Computed values

- indium replacing germanium at the interface between NiGe(001) and Ge(001), 1.03×10¹⁴ per cm²: hybrid DFT (HSE06) (remark: the contact is strongly strained; this method puts another site lower; an idealized interface; the same calculation in r2SCAN failed its lab check) energy on the substitutional site in the interior of Ge relative to the main interface site 1.04 eV, dopant energy on the Ge lattice site in the third Ge atomic layer from the interface, relative to the primary interface site 0.31 eV, energy of the substitutional solute in the first atomic layer on the Ge side, relative to the primary interface site 0.00 eV, E_rel (replacing Ge, NiGe atomic layer 3, ref. main interface site) -0.06 eV, site energy when replacing germanium in the interior of NiGe, with the main interface site taken as zero 0.52 eV
- As-doped type-A NiSi2/Si(111) interface (As on Si site), 1.95×10¹⁴ per cm²: hybrid DFT (HSE06) (remark: an idealized interface; the same calculation in r2SCAN failed its lab check) energy on the substitutional site in the interior of Si relative to the main interface site 0.53 eV, dopant energy on the Si lattice site in the third Si atomic layer from the interface, relative to the primary interface site 0.30 eV, energy at the substitutional site in the second Si atomic layer relative to the main interface site 0.02 eV, energy of the substitutional solute in the first atomic layer on the Si side, relative to the primary interface site 0.00 eV, site energy when replacing silicon in the interior of NiSi2, with the main interface site taken as zero 0.79 eV
- Ga substituting for Si at the SiO2/4H-SiC(0001) interface, 1.74×10¹⁴ per cm²: hybrid DFT (HSE06) (remark: energies inside the insulator are largely the cost of charging the slab; an idealized interface; this method failed its lab check) substitutional site energy on the Si site in the interior of 4H-SiC, relative to the main interface site 0.25 eV, ΔE for Si-site substitution in atomic layer 3 of 4H-SiC, relative to the main interface site 0.00 eV
- interstitial Na at the Si0.5Ge0.5/Si(110) interface, 1.19×10¹⁴ per cm²: hybrid DFT (HSE06) (remark: the alloy is an ordered stand-in) energy of an interstitial in bulk Si relative to the main interface site 0.26 eV, E(interstitial at interface) − E(main interface site) 0.00 eV, energy change on moving from the main interface site to an interstitial site in the interior of Si0.5Ge0.5 -0.01 eV
- La substituting for Si at the SiO2/4H-SiC(0001) interface, 1.74×10¹⁴ per cm²: DFT (r2SCAN) (remark: energies inside the oxide are probably several eV too high; an idealized interface; this method failed its lab check) substitutional site energy on the Si site in the interior of 4H-SiC, relative to the main interface site 5.35 eV, energy of the impurity substituting for Si in the fifth atomic layer of 4H-SiC, relative to the main interface site 5.22 eV, ΔE for Si-site substitution in atomic layer 3 of 4H-SiC, relative to the main interface site 4.50 eV, relative energy of the impurity substituting for Si at the interface, referenced to the main interface site 0.00 eV, site energy when replacing silicon in the interior of SiO2, with the main interface site taken as zero 2.57 eV
- Sb on the shared Ge/Si sublattice at the interface of PtSi(110) with Si0.5Ge0.5(111), 1.25×10¹⁴ per cm²: hybrid DFT (HSE06) (remark: a lone dopant may differ; an idealized interface; the same calculation in r2SCAN failed its lab check) site energy when replacing germanium in the interior of Si0.5Ge0.5, with the main interface site taken as zero 1.14 eV, E_rel (replacing Si, Si0.5Ge0.5 atomic layer 3, ref. main interface site) 0.39 eV, relative energy when substituting for Ge in the first Si0.5Ge0.5 atomic layer (main interface site = 0) 0.00 eV, relative energy when substituting for Si in the first Si0.5Ge0.5 atomic layer (main interface site = 0) 0.07 eV, site energy when replacing silicon in the interior of PtSi, with the main interface site taken as zero 1.83 eV
- Si/Si0.75Ge0.25(001) heterostructure with N replacing an interfacial Ge or Si atom, 1.66×10¹⁴ per cm²: DFT (r2SCAN) (remark: another sort of site lies lower; the alloy is an ordered stand-in; a nearly equal site gives another shift) ΔE (substituting for Ge in Si0.75Ge0.25 atomic layer 2, relative to the main interface site) 0.04 eV, ΔE (substituting for Si in Si0.75Ge0.25 atomic layer 2, relative to the main interface site) 0.00 eV, relative energy when substituting for Si in the first Si0.75Ge0.25 atomic layer (main interface site = 0) 0.06 eV, E(interstitial at interface) − E(main interface site) -0.38 eV, energy at the substitutional site in the second Si atomic layer relative to the main interface site 0.14 eV, energy on the substitutional site in the interior of Si relative to the main interface site 0.12 eV
- S in place of P at the interface of In0.5Al0.5P on In0.5Ga0.5P(001), 1.55×10¹⁴ per cm²: DFT (r2SCAN) site energy when replacing phosphorus in the interior of In0.5Ga0.5P, with the main interface site taken as zero -0.01 eV, energy change on moving the impurity from the main interface site to the P site in the 7th atomic layer of In0.5Ga0.5P 0.00 eV, E_rel (replacing P, In0.5Ga0.5P atomic layer 3, ref. main interface site) 0.04 eV, relative energy when substituting for P in the first In0.5Ga0.5P atomic layer (main interface site = 0) 0.01 eV, ΔE (substituting for P in In0.5Al0.5P atomic layer 2, relative to the main interface site) 0.00 eV, site energy when replacing phosphorus in the interior of In0.5Al0.5P, with the main interface site taken as zero 0.00 eV
- Ge in place of Si at the interface of NiSi(001) on Si(001), 1.12×10¹⁴ per cm²: hybrid DFT (HSE06) (remark: the contact is strongly strained; an idealized interface; the same calculation in r2SCAN failed its lab check) energy on the substitutional site in the interior of Si relative to the main interface site 0.08 eV, dopant energy on the Si lattice site in the third Si atomic layer from the interface, relative to the primary interface site 0.03 eV, energy at the substitutional site in the second Si atomic layer relative to the main interface site 0.02 eV, energy of the substitutional solute in the first atomic layer on the Si side, relative to the primary interface site 0.00 eV, site energy when replacing silicon in the interior of NiSi, with the main interface site taken as zero 0.46 eV
- Co_Ti substitutional defect at the Si(001)/C49-TiSi2(010) interface, 1.69×10¹⁴ per cm²: DFT (r2SCAN) (remark: another sort of site lies lower; the contact is strongly strained; a lone dopant may differ; an idealized interface; this method failed its lab check) energy of an interstitial in bulk Si relative to the main interface site 2.22 eV, E(interstitial at interface) − E(main interface site) -0.03 eV, relative energy of a dopant substituting for Ti in the 2nd atomic layer of C49-TiSi2 (main interface site = 0) 0.00 eV, energy difference between X_Ti in bulk C49-TiSi2 and the impurity at the main interface site (bulk minus interface) 1.70 eV, energy difference between X_Si in bulk C49-TiSi2 and the impurity at the main interface site (bulk minus interface) 1.05 eV, E(interstitial, C49-TiSi2 interior) − E(main interface site) 1.11 eV